First-principles data

crystal, case, theory, instantaneous restoring force experienced by Ru at time 137.6 fs [eV/Å], instantaneous restoring force experienced by Ru at time 173.6 fs [eV/Å], instantaneous restoring force experienced by Ru at time 215.6 fs [eV/Å]
pristine ruthenium (0001) surface, "recoil ejection of Ru from the surface, 8.643 eV of kinetic energy imparted along the outward normal to the outermost Ru, bound to the surface by 9 Ru–Ru bonds, 0.76 nm² supercell at 0 K, one MD run", r2SCAN molecular dynamics, 0.87, 0.44, 0.21